[DFT-PBEsol] A15 Mo3Pt in Pm-3n, Ir_Pt defect, x_Ir = 12.5% (remark: doubtful): N(E) within ~0.4 eV of EF = 1.010 states/eV per atom
[DD-RSH-CAM] cotunnite HfO2 in Pnma, Fe substituting for Hf, 1 in 8: calculated energy gap between occupied and unoccupied states = 2.333 eV, total spin magnetic moment of the cell = 4 μ_B, largest local magnetic moment (spin contribution) = 3.754 μ_B